Simulation summary

Calculations on BeCsF3(100) surface [#19] (thickness t = 9.6 Å) with r²SCAN-L (remark: doubtful: it includes the strain energy of another functional's geometry) yield a surface energy per unit area of 0.3 J m⁻².
With PBEsol, we obtain for Pd6SnTe2(100) surface [#107] (thickness t = 6.0 Å) a surface energy per unit area of 1.1 J m⁻².
With PBEsol, we obtain for CdMgTe5Zn3(11-20) surface [#160] (thickness t = 6.6 Å) a surface energy per unit area of 0.3 J m⁻².
With SevenNet-l3i5 (machine-learned potential), we obtain for C2FeSc2(010) surface [#12] (thickness t = 9.2 Å) a surface energy per unit area of 1.2 J m⁻².
With PBEsol, we obtain for GeHfNi(100) surface [#62] (thickness t = 6.4 Å) a surface energy per unit area of 2.4 J m⁻².
With WC, we obtain for the (100) surface of Ti2PtSi2 [P4/mbm] (12.4 Å film) (remark: doubtful: it includes the strain energy of another functional's geometry) a surface energy per unit area of 2.3 J m⁻².
With HSE06, we obtain for FeP4Ru(110) surface [#10] (thickness t = 9.7 Å) (remark: doubtful: it includes the strain energy of another functional's geometry) a surface energy per unit area of 1.9 J m⁻².
Calculations on AcO6ScTe(11-20) surface [#149] (thickness t = 10.7 Å) with r²SCAN+rVV10 yield a surface energy per unit area of 1.5 J m⁻².
With HSEsol, we obtain for GaRuSr(101) surface [#129] (thickness t = 15.1 Å) (remark: doubtful: it includes the strain energy of another functional's geometry) a surface energy per unit area of 1.2 J m⁻².
With PET-OMAD-S (machine-learned potential), we obtain for Mo6Nb3W(010) surface [#11] (thickness t = 6.7 Å) a surface energy per unit area of 2.9 J m⁻².
With PET-OMAD-S (machine-learned potential), we obtain for CuLa4Mg(110) surface [#123] (thickness t = 10.4 Å) a surface energy per unit area of 0.7 J m⁻².
Calculations on Ag2Cu3In(010) surface [#8] (thickness t = 6.1 Å) with HSE06 (remark: doubtful: it includes the strain energy of another functional's geometry) yield a surface energy per unit area of 1.0 J m⁻².